Task: estimate the transition-state theory on HSE06-D3(BJ)//r²SCAN+rVV10 result for the reaction O-H* + SiMe3(NHSiMe3) → O-SiMe3* + SiMe3(NH2) (first ligand exchange) on hydroxylated (101) surface of α-cristobalite SiO2, 4.9 OH nm⁻², all single silanols (1.63 nm² simulation cell) (remark: r2SCAN+rVV10 missed its lab check on barriers).
Answer: log k (base 10, s⁻¹) referenced to the adsorbed state, T = 100 °C -0.3, log k (base 10, s⁻¹) referenced to the adsorbed state, T = 200 °C 2.3, log k (base 10, s⁻¹) referenced to the adsorbed state, T = 300 °C 4.0 and log k (base 10, s⁻¹) referenced to the adsorbed state, T = 400 °C 5.2

Q: What does r²SCAN with semicore states give for an In atom (bonded to 6 O at 2.07 to 2.31 Å) in amorphous 2:1:1 indium-gallium-zinc oxide (defect-free, melt-quenched sample 3) (remark: such values missed their lab check, which had only other elements; a learned potential made the glass)?
A: The quadrupole coupling constant C_Q of ¹¹⁵In is -228 MHz.

Q: What does r2SCAN give for an In atom (bonded to 5 O; 3.95 Å from the defect) at interstitial H (charge -1; as H on metal; nearest metals In at 1.8 Å, In at 2.1 Å, In at 3.1 Å, In at 3.5 Å and In at 3.7 Å) in amorphous oxide of In and Ga in the atomic ratio 3:1 (remark: not checked against measurements; a learned potential made the glass; usually not the lowest form at this charge; without the cell's charged background, about 0.2 eV higher per unit of positive charge; with the core hole its sign may differ)?
A: The initial-state In 1s core-level binding energy shift relative to the In average in the defect-free film is 0.12 eV and the initial-state chemical shift of the In 1s XPS binding energy from the same atom's defect-free value is -0.04 eV.

Q: What does PBEsol give for F on N's site in rock-salt TiN (Fm-3m) (remark: not checked against measurements)?
A: The relaxation volume is 4.3 Å^3, the slope of the defect formation energy versus biaxial strain in the (001) plane (tensile positive) is -129 meV/% and the slope of defect formation energy vs. axial tensile strain, uniaxial stress in the [100] direction is -54 meV/%.